First-principles data

CsNaPtP2 in Cmcm, no. 63 / r²SCAN+rVV10 (remark: without LO-TO splitting) / top zone-centre optical mode 512 cm⁻¹
LiCaSb in Pnma, no. 62 / DFT (r2SCAN) (remark: without LO-TO splitting) / top zone-centre optical mode 361 cm⁻¹
BiB3O6 in C2, no. 5 / hybrid DFT (HSE06) (remark: without LO-TO splitting) / top zone-centre optical mode 1443 cm⁻¹
HgScO2F in Pmmm, no. 47 / hybrid DFT (HSE06) (remark: without LO-TO splitting) / top zone-centre optical mode 765 cm⁻¹